Simulation summary

formula, space group, case, functional, remark, surface energy [J/m2]
(11-20)-oriented ZnSnSbBi surface, "R3m, No. 160", 6.8 Å thick film, r2SCAN+SOC, doubtful: it includes the strain energy of another functional's geometry, 0.4
(100)-oriented YScAg4 surface, "Cmmm, No. 65", 10.2 Å thick film, HISS, doubtful: it includes the strain energy of another functional's geometry, 1.1
(10-11)-oriented Cu2Sb3 surface, "R-3c, No. 167", 14.0 Å thick film, HSE06, doubtful: it includes the strain energy of another functional's geometry, 0.5
IrSiTe, P21/c, "(010) surface, 9.4 Å film", r2SCAN, -, 1.4
Sc6Ge2PTe3, C2/m, "(010) surface, 17.7 Å film", r2SCAN+D3(BJ)-ATM+SOC, -, 1.4
(110)-oriented InCu3O2 surface, "Cmce, No. 64", 4.6 Å thick film, HSE06, doubtful: it includes the strain energy of another functional's geometry, 0.3
(100)-oriented TiV3 surface, "P4/nmm, No. 129", 6.0 Å thick film, SevenNet-l3i5 (machine-learned potential), -, 2.2
(10-10)-oriented CaZnO2 surface, "P3121, No. 152", 6.3 Å thick film, MACE-MPA-0 (machine-learned potential), -, 0.9
(110)-oriented Sr2CaBN3 surface, "P4/mmm, No. 123", 7.8 Å thick film, r2SCAN+SOC, doubtful: it includes the strain energy of another functional's geometry, 0.6
(010)-oriented Ba2Y2O5 surface, "C2/m, No. 12", 8.5 Å thick film, LDA, doubtful: it includes the strain energy of another functional's geometry, 1.0
AgPS, Pnma, "(100) surface, 11.8 Å film", MS-B86bl, doubtful: it includes the strain energy of another functional's geometry, 0.1
(10-10)-oriented Au5Cu surface, "P-62m, No. 189", 17.0 Å thick film, WC, doubtful: it includes the strain energy of another functional's geometry, 1.2